Formula & Symmetry & System & Functional & Remark & Result & experimental value \\
\hline
(101)-oriented CoGa2 surface & #123 & - & r2SCAN & - & workfunction 4.49 eV & - \\
Zr5BN4 & I4/m & neutral N vacancy & r²SCAN with the RPA's correction & - & RPA-corrected vacancy formation energy of the most electronegative element 3.48 eV & - \\
(11-23)-oriented Sm2FeIr3 surface & #166 & - & r2SCAN & - & workfunction 3.67 eV & - \\
YFeGa & #74 & - & r2SCAN & - & bulk modulus B 84 GPa & - \\
LaBiO4 & C2/c & - & HSE06 (on a learned potential's structures, which DFT didn't relax again where its forces were small, with any size correction from that potential's own relaxations, and in HSE06's lattice) & here with no correction for the supercell's size & HSE06 migration barrier of interstitial Cu along the lowest-energy path 0.428 eV & - \\
orthorhombic Al2Mo3O12 & - & - & r²SCAN+U & - & calculated bandgap energy 4.25 eV & - \\
MnAu4 & #87 & - & r2SCAN & - & crystallographic density D_x 16.42 g/cc; formation energy with respect to competing phases -11 meV atom⁻¹; cohesive energy 3.58 eV per atom; electronic density of states at the Fermi level N(E_F) 0.29 per eV per atom & density = 16.7 g/cm³ (ordered tetragonal) \\
(110)-oriented Hg27SeS26 surface & #216 & - & r2SCAN & - & ionization energy 5.75 eV & - \\
(114)-oriented YZrRu2 surface & #123 & - & r2SCAN & - & γ_surf 2.17 J m⁻² & - \\
ScNi4Ge2 & #136 & compare: elements & RPBE & - & bandgap computed using the RPBE functional 0.00 eV & - \\
Li3Cr3TiO8 & #166 & - & r²SCAN+U & - & bulk modulus B 117 GPa & - \\
Nb2V2C3 & #12 & B in an interstitial position (B_{i}) & r2SCAN & - & interstitial boron binding energy -0.82 eV; volume occupied by a single inserted B atom 4.8 Å³; change in total magnetization of the cell upon insertion of one B atom 0.00 Bohr magnetons & - \\
CdPd3O4 & #223 & - & r2SCAN & - & bulk modulus B 193 GPa & - \\
Zr4Cu3 & #139 & - & r2SCAN & the magnetic order is undecided & largest site-resolved magnetic moment 0.40 Bohr magnetons; magnetization 0.00 T; spin polarization ratio at the Fermi energy (absolute value) 0.00 %; energy advantage of parallel spin alignment over the best alternative arrangement -3 meV per magnetic atom & - \\
Hf6CoGa2 & #189 & - & r2SCAN & the magnetic order is undecided & magnetic moment 0.04 μB/atom & - \\
Ir3Ge & I4/mcm & (101) surface & RPBE & - & DFT-RPBE adsorption energy E_ads of H -0.42 eV; RPBE E_ad(OH) 0.38 eV; relative adsorption energy E_ad(H) − E_ad(OH) at the RPBE level -0.80 eV & - \\